DFT results

Compound & System & Method & Remark & Base-10 logarithm of the equilibrium constant at 25 °C \\
\hline
formation of [AsO2(HO2)(OH)]⁻ and H2O from [AsO2(OH)2]⁻ and H2O2 in aqueous media & ligand, in any protonation state: peroxide & PBE0-D3(BJ)/SMD//B3LYP-D4 with no outer waters & not checked against measurements, and ωB97M-V/SMD's mean absolute error on binding constants is 8.1 log units & -2.0 \\